First-principles data

crystal	symmetry	system	theory	energy relative to the unstrained cell [meV/atom]	shear stress [GPa]
trigonal Ti2WZrN4	#164	under +4.5% shear between [1-100] and [11-20]	SevenNet-l3i5 (machine-learned potential)	7.541	4.943